DFT results

At the DFT (PBE) level, a two-dimensional crystal of ReSSe (remark: doubtful) shows a work function of 4.25 eV.
At the DFT (PBE) level, InGaNAs (P3m1) shows a formation enthalpy of 0.08 eV atom⁻¹.
According to SCAN, Sn₉Si₃O₁₆ (C222) has a computed Eg^dir of 1.506 eV.
At the LAK level, CdHgSSe (Pmm2) shows an average volume per atom of 29.0 Å³ per atom.